a mean-field microkinetic model on rev-vdW-DF2 (worse than guessing on published processes) run on NbSi2 thermal ALD (substrate: Si-terminated NbSi2(10-12), first pulse: Nb(N(CH3)2)5, second pulse: SiH2I2), doses: 10 Pa for 2 s then 100 Pa for 10 s, with 5 s purges (remark: this model missed its lab check; growth from the precursor alone may be false; the model has no sink for the precursor's carbon, so any that stays limits growth; some by-products' volatility is assumed; saturation is unsure, as dense layers rebuild the surface; no growth of NbSi2, with solid Si3N4 favoured; that may be false, as this functional puts deposition too far uphill) finished: net GPC (Nb, 300 °C) = 0.099 atoms/nm², net GPC (Si, 300 °C) = 0.20 atoms/nm²